Simulation summary

| Formula | Method | Remark | Result |
|---|---|---|---|
| film of cubic HfO2(111) on MgH2(100) | r2SCAN+rVV10 with HSE06 band edges | - | band offset VBM(HfO2) − VBM(MgH2) -1.01 eV; band offset CBM(HfO2) − CBM(MgH2) -0.46 eV |
| film of CuGaS2(101) on MgCl2(0001) | r2SCAN+rVV10 with HSE06 band edges | - | band offset VBM(CuGaS2) − VBM(MgCl2) 3.11 eV; band offset CBM(CuGaS2) − CBM(MgCl2) -1.71 eV |
| film of BeTe(110) on AgInS2(110), lattice match 2 | r2SCAN+rVV10 with dielectric-dependent hybrid r2SCAN band edges | this method missed its lab check | band offset VBM(BeTe) − VBM(AgInS2) 0.33 eV; band offset CBM(BeTe) − CBM(AgInS2) 1.30 eV |
| film of MgI2(0001) on cubic CdS(111)A | r2SCAN+rVV10 with HSE06 band edges | - | band offset VBM(MgI2) − VBM(CdS) -1.27 eV; band offset CBM(MgI2) − CBM(CdS) 0.75 eV |